formula & symmetry & case & functional & result \\
\hline
orthorhombic CoPtRu5W5 & Imm2, No. 44 & lattice fixed to that of Nb5CoRu5Pt & DFT-r2SCAN & electronic density of states near the Fermi level (within about 0.4 eV) 0.843 states/eV per atom; spin polarisation near the Fermi level 1.25 %; maximum spin magnetic moment on a single atom 1.816 Bohr magnetons \\
ScCo2C & P6222 & +1.2% uniaxial strain along [1-100] & DFT-r2SCAN & electronic density of states near the Fermi level (within about 0.4 eV) 0.825 states/eV per atom; elastic strain energy 1.152 meV per atom; uniaxial stress σ (positive in tension) 2.654 GPa \\